Simulation summary

LDA run on CuZn3Sn2 in Pmm2, +1.5% biaxial strain in the (100) plane, other dimensions held finished: DOS near EF (about ±0.2 eV) = 0.297 states/eV per atom, half-trace of the in-plane stress tensor (compression negative) = 2.650 GPa